Calculated properties

Q: What does r2SCAN meta-GGA give for rhombohedral Ti₄CN₃ (No. 166)?
A: The shear modulus is 205 GPa and the Young's modulus is 498 GPa.

Q: What does r2SCAN meta-GGA give for Fe5Ga3Ge2 (Cmcm)?
A: The shear modulus is 69 GPa and the Young's modulus is 174 GPa.